Simulation summary

Task: estimate the r2SCAN+rVV10//rev-vdW-DF2 result for the sublimation 1/2 Ti2(hmds)2(C3H9NSi)2(NMe2)2(s) → TiC11H33N3Si3(g) (C3H9NSi has SMILES C[Si](C)(C)[N-2]) (C2/c molecular crystal with 2 formula units in the primitive unit cell) (remark: the same calculation in rev-vdW-DF2 missed its lab check on differences between like compounds).
Answer: electronic energy change on sublimation (no vibrational terms) 260.7 kJ/mol and sublimation enthalpy at 298 K, estimated as the static lattice energy magnitude minus 2RT 255.8 kJ/mol

Task: estimate the HISS result for a defect pair of hydrogen in an interstitial position and sulfur at the oxygen position in α-quartz SiO₂ (space group P3₂21) (spin state with total moment 1 μB for defect charge 0 and 0 μB for defect charge -1, metastable form of the defect at charge -1) (remark: one charge is never the lowest (negative U); this method missed its lab check).
Answer: (0/−) charge transition level above the VBM 5.56 eV and (0/−) charge transition level below the CBM 3.42 eV

Task: estimate the DFT (r2SCAN) result for one impact of a neutral 50 eV Ar atom on Mo(110), with half a layer of O in threefold hollows (2×1) (incident along the normal, aimed at a point 0.1 Å from the highest Mo atom, on a line that passes 1.77 Å from O 1.1 Å above the top and 1.78 Å from O 1.1 Å above the top, slab at 0 K, at the moment of the greatest force on the projectile) (remark: not checked against measurements; one trajectory, not a mean).
Answer: E_pot − E_pot(slab at rest, projectile at ∞) 34.90 eV

Task: estimate the ωB97M-V//r2SCAN+rVV10 result for the etch reaction NiF2(s) + TMEDA(g) → NiF2(TMEDA)(g) (TMEDA = tetramethylethylenediamine) of bulk NiF2 (space group P42/mnm) (remark: only r2SCAN+rVV10 has a lab check's verdict; another spin state is close in energy).
Answer: overall reaction energy per removed atom 1.19 eV

Q: What does PBE0-D3(BJ)/SMD//B3LYP-D4 give for the aqueous cleavage of the Si-N bond of Si(NHSiH3)2(OH)-NHSiH3 (a cluster model of silicon nitride) by water (helped by acetic acid) (3 further explicit waters, etchant at 1 mol/L, associative path) (remark: this method missed its lab check)?
A: The G(reactant complex) − G(separated reactants) at 25 °C is 15.4 kJ/mol, the G_rel of the Si–O bond-forming, H-transfer transition state TS1 (25 °C, zero at separated reactants) is 62.1 kJ/mol, the relative Gibbs energy of the intermediate adduct (25 °C, separated reactants taken as zero) is 29.0 kJ/mol and the G(product complex) − G(separated reactants) at 25 °C is -17.5 kJ/mol.

Q: What does hybrid DFT (HSE06) give for a defect pair of a vacant aluminum site and zinc at the aluminum position in sapphire (Al₂O₃) (charge -2, spin 1, about C1 symmetry, nucleus: O with 3 Al at 1.87 to 1.93 Å, with the most spin)?
A: The oxygen-17 hyperfine interaction tensor eigenvalue closest to zero is 35.4 MHz, the ¹⁷O HFC principal value A_ii (second largest in magnitude) is 35.6 MHz, the principal component of A(¹⁷O) with the largest absolute value is -148 MHz and the core-polarization contribution to the ¹⁷O isotropic hyperfine coupling constant is 51.3 MHz.

Q: What does optB88-vdW on rev-vdW-DF2 geometries give for an ordered monolayer of the phosphonic acid C18H39O3P (R-PO(OH)2 → RPO3* + H2, R = octadecyl) on bare Ru(0001) (remark: this kind of calculation missed its lab check)?
A: The grafting density giving the lowest per-molecule energy (of 3.17, 3.97 and 4.54) is 4.54 molecules/nm².

Task: estimate the rev-vdW-DF2 with HSE06 band edges result for platinum at the magnesium position in ordered Mg₀.₅Zn₀.₅Se (space group P4̄m2) (ordered alloy, chemical potentials referenced to the elemental phases) (remark: not checked against measurements).
Answer: defect formation energy at mid-gap 4.08 eV and most stable charge state with the Fermi level at midgap 0.00 e

Q: What does PBEsol on HSE06 geometries give for a defect pair of yttrium at the hafnium position and fluorine at the oxygen position in HfO₂ (space group Pca2₁) (charge -1, spin 1/2, on the O site with 3 Hf at a mean 2.10 Å, about C1 symmetry, nucleus: Y with 7 O at 2.14 to 2.91 Å and 1 F at 2.36 Å, part of the defect, 3.88 Å from the atom with the most spin) (remark: this charge is never the stable one; the electron may be partly the host's own)?
A: The local spin population from Voronoi analysis is 0.003 electrons.

Q: What does PBEsol on HSE06 geometries give for a beryllium-vacancy complex in cubic diamond (C) (charge -2, spin 1, about C3v symmetry, nucleus: C with 3 C at 1.51 to 1.53 Å and 1 Be at 1.73 Å, 2.96 Å from the atom with the most spin, mean of 3 alike)?
A: The ¹³C Fermi contact term a is 18.1 MHz, the dipolar ¹³C hyperfine coupling constant T (A∥ = a_iso + 2T) is 4.12 MHz and the local spin population from Voronoi analysis is 0.068 electrons.

Task: estimate the DFT (r2SCAN) result for an In atom (bonded to 6 O; 3.75 Å from the defect) at an O vacancy holding one H (charge -1; as H on metal; the missing O was bonded to 2 In and 2 Zn; nearest metals In at 2.2 Å, In at 2.3 Å, Zn at 2.4 Å, Ga at 2.9 Å and Zn at 3.0 Å) in amorphous In-Ga-Zn oxide (In:Ga:Zn = 2:1:3) (remark: such values missed their lab check, which had only other elements; a learned potential made the glass; it may ionize in a larger cell; metals trap two of the electrons, and in HSE06 such forms are almost never as stable as charge +1; the sign means little, as η is near 1).
Answer: ¹¹⁵In C_Q -211 MHz and electric field gradient asymmetry parameter 1

Q: What does HSE06 on r2SCAN geometries give for an H atom (neighbours In at 1.80 Å (which has 4 O), In at 2.04 Å (3 O); nearest O at 2.82 and 2.86 Å) at an O vacancy holding one H (charge 0; as H on metal; the missing O was bonded to 4 In; nearest metals In at 2.2 Å, In at 2.3 Å, In at 2.6 Å, In at 2.7 Å and Ga at 3.6 Å) in amorphous InGaZnO₄ with a low mass density of 5.53 g cm⁻³ (remark: a learned potential made the glass; this form is never the stable one in HSE06)?
A: The spin-up minus spin-down s-electron count in the atomic PAW sphere is 0.005 electrons.

Task: estimate the DFT (LDA) result for perovskite BaZrO₃ with 1 Mg_Zr and 2 Nb_Zr substitutions in 8 formula units (lowest-energy arrangement found, stress-free relaxation, SG P4/m, pseudocubic axes chosen so a ≤ b ≤ c, single domain at 0 K with strain fixed) (remark: the same calculation in r2SCAN+rVV10 missed its lab check).
Answer: average total (electronic + ionic) dielectric constant 55.2, static relative permittivity along the a axis 55.8, static relative permittivity along the b axis 55.8 and static dielectric constant along c 54.0

Q: What does r2SCAN+rVV10 give for an α-In2Se3-type monolayer of Al2SeTe2 (Te-Al-Se-Al-Te from the bottom) (uniform polarization reversal at fixed lattice, starting with the fourfold metal below and sixfold above, s is the path length over all atoms) (remark: not checked against measurements)?
A: The relative energy ΔE at path coordinate s = 0.31 Å is 7.7 meV per 5-atom cell, the relative energy ΔE at path coordinate s = 0.6 Å is 24.8 meV per 5-atom cell, the relative energy ΔE at path coordinate s = 0.88 Å is 51.0 meV per 5-atom cell, the relative energy ΔE at path coordinate s = 1.17 Å is 78.1 meV per 5-atom cell, the relative energy ΔE at path coordinate s = 1.46 Å is 98.1 meV per 5-atom cell and the relative energy ΔE at path coordinate s = 1.75 Å is 109.4 meV per 5-atom cell.

Task: estimate the rev-vdW-DF2 result for the reaction SiH2I2* → SiH2I* + I* on Si-terminated PtSi(011) (axes b < a < c) precovered with 5.1 F per nm² (1.58 nm² cell) (remark: the barrier may be too high, as the path starts above the reactants' lowest state; the surface itself rearranges; the layer rearranges into a higher form than its reference, and a lower one may exist).
Answer: breaking Si-I bond distance at the TS 2.91 Å, imaginary frequency of the transition state (magnitude, rigid slab) 256 cm^-1, net charge on the adsorbate at the saddle point (Bader partitioning) 0.17 e and ΔZPE‡ (forward) -0.04 eV

Task: estimate the DFT (r2SCAN) result for layered hexagonal phase of ZnO containing lithium at 8.33% and yttrium at 8.33% of the cation sites, constrained to stay flat (σ = 0, single SQS configuration, Zn₄₀Li₄Y₄O₄₈) (remark: not checked against measurements).
Answer: unit-cell edge length a 3.452 Å and lattice parameter c 4.540 Å